Calculated properties

HfB2 (P6/mmm, #191), Rh impurity, chemical-potential range limited by precipitation of the pure elements or by vacancies forming spontaneously, without other compounds as competing phases / DFT-r2SCAN (remark: this method missed its lab check; may not be converged with the cell's size; this route is in doubt) / equilibrium activation energy Q for diffusion via Hf vacancies in the Hf-rich limit, measured from its lowest-energy site 11.22 eV / equilibrium Ea for Hf-vacancy-assisted diffusion from the ground-state site, B-rich 5.90 eV
non-crystalline In–Ga–Zn oxide with [In]:[Ga]:[Zn] = 1:4:1, In atom (bonded to 6 O; 3.41 Å from the defect) at an O vacancy holding two H (charge +2; as one H on metal and a hydroxyl; the missing O was bonded to 2 Ga and 1 Zn; nearest metals Ga at 1.9 Å, Ga at 2.2 Å, Zn at 2.6 Å, Ga at 3.0 Å and Ga at 3.6 Å) / LAK on r²SCAN geometries (remark: such values missed their lab check, which had only other elements; a learned potential made the glass) / ¹¹⁵In quadrupolar coupling constant C_Q 201 MHz
CH3 adsorbed on Al/Cu-terminated θ-CuAl2(101) / detailed balance with unit sticking on RPBE//rev-vdW-DF2 (remark: the same calculation in rev-vdW-DF2 missed its lab check on binding energies) / log₁₀ of the desorption rate coefficient in s⁻¹ at 200 °C -2.3 / log₁₀ of the desorption rate coefficient in s⁻¹ at 300 °C 0.8 / log₁₀ of the desorption rate coefficient in s⁻¹ at 400 °C 2.9
Si3Ge (P-4m2) with Tl on 4.17% of the Si sites (1.5×10²¹ cm⁻³), ordered alloy, periodic array of neutral dopants, site beside 2 Si and 2 Ge, at the undoped r2SCAN lattice, site symmetry mm2, no spin-orbit coupling / HSE06 on r²SCAN geometries (remark: not checked against measurements; another form is close in energy, and other methods may prefer it) / number of valence-band holes per acceptor 1
non-crystalline In–Ga–Zn oxide with [In]:[Ga]:[Zn] = 1:1:2, In atom (bonded to 6 O; 3.66 Å from the defect) at interstitial H (charge -1; as H on metal; nearest metals Zn at 1.7 Å, Zn at 1.8 Å, Zn at 2.8 Å, Zn at 3.0 Å and In at 3.0 Å) / HSE06 on r²SCAN geometries (remark: such values missed their lab check, which had only other elements; a learned potential made the glass; usually not the lowest form at this charge) / ¹¹⁵In quadrupolar coupling constant C_Q -273 MHz
α-cristobalite SiO2(101) with 4.9 single silanols per nm², Sb atom (in C6H18SbSi2Sn; bonded to 2 Si and Sn) of the adsorbed product of the step O-SnCl* + Sb(SiMe3)3 → O-Sn(Sb(SiMe3)2)* + SiMe3Cl (earlier: SnCl2 binds at O-H and loses Cl as HCl), coverage 0.61 per nm² / r²SCAN ΔSCF on r²SCAN+rVV10 geometries (remark: not checked against measurements; the product may have lower forms) / core-level Sb 3d5/2 binding-energy shift (relative to Sb bonded to 3 Si in gaseous Sb(SiMe3)3) -0.36 eV / initial-state part of the Sb 3d5/2 shift (relative to Sb bonded to 3 Si in gaseous Sb(SiMe3)3) 0.38 eV / final-state (screening) part of the Sb 3d5/2 shift (relative to Sb bonded to 3 Si in gaseous Sb(SiMe3)3) -0.74 eV
Mn_Si substitutional defect at the (101) twin boundary of MnP-type NiSi, boundary loaded with 1.98 solute atoms per nm² / LDA + Landauer transport (remark: the same calculation in r2SCAN missed its lab check on pure metals' clean boundaries; a lower structure may exist; what a magnetic solute adds depends strongly on the functional; may not be converged) / ΔγGB (specific resistance change from the clean GB) 0.72 fΩ m² / resistance–area product (RA) 2.30 fΩ m² / mean electron reflectivity 59.4 % / area-normalized Landauer conductance 0.2582 ×10¹⁵ S/m²
the reaction Mo((CH3)3CN)2(N(CH3)2)2* → Mo((CH3)3CN)2(CH3NCH2)(N(CH3)2)* + H* on Mo(321) precovered with 7.8 H per nm², 1.67 nm² cell / rev-vdW-DF2 (remark: this method missed its lab check on clean surfaces' barriers; the clean surface's value is doubtful) / ΔΔE_TS (covered − clean, each vs. gas phase) 0.77 eV
corundum (Al2O3), Al-site La adjacent to Al-site Ge, ground-state configuration in each charge state / DFT-HSE06 (remark: not checked against measurements) / defect relaxation volume in charge state +1 at EF = E_VBM 19.1 Å3 / V_rel (q = +1, EF = CBM) 27.3 Å3 / dE_f/dε_∥ ((001) biaxial strain, tension positive, charge state +1, EF = E_VBM) -555 meV/% / slope of defect formation energy vs. tensile strain, uniaxial stress along [100], charge +1, Fermi level at the valence band edge -195 meV/%
pristine (10-10) face of AlN, ordered monolayer of the carboxylic acid C9H18O2 (R-COOH → RCOO* + H*, R = octyl, H* on a surface anion), packing density 3.24 molecules/nm², 1 per supercell / r²SCAN+rVV10 on rev-vdW-DF2 geometries (remark: this kind of calculation missed its lab check; such changes were mostly too negative) / work function shift ΔΦ on coating (vacuum-level step, excluding band bending) -1.56 eV
a shorted capacitor of tetragonal (P4mm) PbZr0.5Ti0.5O3 (001) between Ni(001) electrodes, 17 cation planes thick, ending in (Zr,Ti)O2, ordered alloy, fcc Ni strained to fit the film, abrupt single-domain model, planes counted from the interface that the polarization points away from / r²SCAN+rVV10 (remark: not checked against measurements) / LDOS at EF (cation plane 13) 0.00090 per eV per cation / LDOS at EF (cation plane 14) 0.0047 per eV per cation / LDOS at EF (cation plane 15) 0.13 per eV per cation / LDOS at EF (cation plane 16) 0.025 per eV per cation / LDOS at EF (cation plane 17) 0.17 per eV per cation
WC (P-6m2, #187), isolated [10-10] wire in vacuum, 1.49 nm in diameter,, 84-atom W42C42 repeat unit, axial transport at 300 K / DFT-r2SCAN (remark: not checked against measurements; magnetic here, unlike the bulk, perhaps spuriously; functionals differ widely on its moments; the k-mesh may miscount a channel) / ballistic electrical conductance for a chemical potential shift of -0.2 eV 3.17 G₀ / ballistic electrical conductance for a chemical potential shift of -0.1 eV 2.55 G₀ / ballistic electrical conductance for a chemical potential shift of +0.1 eV 4.13 G₀ / ballistic electrical conductance for a chemical potential shift of +0.2 eV 5.36 G₀